DFT results

crystal  symmetry  system  method  remark  result
AlNiP  F4̄3m  -  DFT-PBEsol  without LO-TO splitting  highest zone-center phonon frequency 320 cm-1
LaOSn(100)  P4/nmm  slab thickness = 10.1 Å  DFT-HSE06  -  calculated band gap 0.0 eV